Computed values

At the DD-r2SCAN level, Ti-site Au in tetragonal SrTiO3 (I4/mcm) (net spin 0 μB at charge -1 and 1 μB at charge -2) (remark: one charge is never the lowest (negative U); depends on the cell's size; may include a distortion of the host itself; such barriers missed their lab check, and real ones can be far lower) shows a classical capture barrier from the configuration-coordinate curves (electron capture at charge -1) of 0.01 eV, a Marcus capture barrier (electron capture at charge -1) of 0.01 eV and a Marcus capture barrier (hole capture at charge -2) of 0.39 eV. At the HSE06 level, La on Zr's site in monoclinic ZrO2 (P21/c) (net spin 1 μB at charge 0 and 0 μB at charge -1) (remark: the same atoms are lower as another defect; such barriers missed their lab check, and real ones can be far lower) shows a classical capture barrier from the configuration-coordinate curves (electron capture at charge 0) of 1.10 eV. At the HSE06 level, Si on Al's site in θ-Al2O3 (C2/m) (on the Al site with 4 O neighbours at a mean 1.77 Å, net spin 1 μB at charge 0 and 0 μB at charge -1) (remark: one charge is never the lowest (negative U); such barriers missed their lab check, and real ones can be far lower) shows a classical capture barrier from the configuration-coordinate curves (electron capture at charge 0) of 0.25 eV. At the DD-r2SCAN level, Ti-site Ir in rutile TiO2 (net spin 2 μB at charge +1 and 1 μB at charge 0) (remark: depends on the cell's size; such barriers missed their lab check, and real ones can be far lower) shows a classical capture barrier from the configuration-coordinate curves (electron capture at charge +1) of 0.61 eV and a Marcus capture barrier (electron capture at charge +1) of 0.50 eV.